Computed values

Cu with native oxide, represented by Cu2O(100) bearing 5.6 bridging OH/nm², compared to SiOCH-like methylated a-SiO2 bearing 2.8 Si-CH3/nm² and 1.4 OH/nm², initial uptake of bis(ethylcyclopentadienyl)ruthenium after the inhibitor bis(dimethylamino)dimethylsilane (100 Pa; a full layer wherever it stays), p_precursor = 10 Pa; transition-state theory on HSE06-D3(BJ)//r2SCAN+rVV10 (no better than guessing on published processes) (remark: r2SCAN+rVV10 missed its lab check on sticking probabilities; first steps on ideal surfaces, not a film's selectivity; one patch of a glass that a learned potential made; the slab may have a lower form; this approach missed its lab check on selectivity; uptake on SiOCH may be too high; uptake on oxidised Cu is rough); log10 of the uptake rate on oxidised Cu over that on SiOCH (250 °C): 14.6; log10 of the uptake rate on oxidised Cu over that on SiOCH (350 °C): 12.0